Simulation summary

## V_O + NH complex near the a-La₂O₃/a-SiO₂ interface, z = 1.8 Å into amorphous La₂O₃, with z = 0 at interface 1
r2SCAN meta-GGA results
remark: one site in one model; the glass itself may hold the carrier; the passivant doesn't stay bonded at the defect; its depth differs with its charge; the same calculation in HSE06 missed its lab check
transition level above valence band of amorphous La2O3 (0/-2): 3.21 eV